First-principles data

We ran RPBE//rev-vdW-DF2 on the bond-breaking step HCOOH* → CHOH* + O* on chlorine-precovered iridium (111), 7.8 Cl nm⁻² (simulation cell of 1.03 nm² in the surface plane) (remark: not checked against measurements; the layer rearranges into a higher form than its reference, and a lower one may exist; the search may have missed a lower arrangement of the layer) and found that its energy change of the surface reaction, each species adsorbed on its own is 1.76 eV. When BeO in P6<sub>3</sub>mc, no. 186 (hexagonal wurtzite, tensile loading parallel to [2-1-10], cell otherwise free to deform) is calculated with HSE06 on r2SCAN geometries (remark: the same calculation in r2SCAN missed its lab check; in r2SCAN an instability sets in before the peak), the ideal tensile strength estimated at the r2SCAN peak strain is 46.3 GPa.